r2SCAN+U+rVV10 gives Cs$_{2}$MnI$_{4}$ (space group P2$_{1}$/m) a volume per atom of 46.4 Å³/atom.